First-principles data

r2SCAN molecular dynamics gives one impact of a neutral 15 eV He atom on clean W(100) (incident along the normal, on a line that passes 1.87 Å from W at the top and 0.60 Å from W 1.5 Å below the top, slab at 0 K) (remark: the error in the total energy is over a tenth of the energy lost; one trajectory, not a mean) an end-of-run kinetic energy of the non-escaping atoms at t = 107 fs of 0.56 eV, an end-of-run PE gain (after 107 fs) of 0.43 eV and an energy transferred to the surrounding solid, modelled by damping, over the full 107 fs trajectory of 0.02 eV.